formula; symmetry; case; functional; result
Al2GeSe; I-42d; -1.6% (001) biaxial strain; HSE06; "calculated smallest direct gap 2.048 eV; hole mass (harmonic mean over directions) 0.457 m_e; energy relative to the unstrained cell 4.107 meV/atom; mean in-plane stress, positive in tension -1.684 GPa"
Al4Pt2Cr; R-3m; -; PBEsol; elastic Debye temperature 420.7 K
AuNiBa6; P-31c; -; HISS; density of states within about 0.4 eV of the Fermi level 0.760 states/eV per atom
Pd3Te8; R-3; -; SCAN; calculated band gap 0.00 eV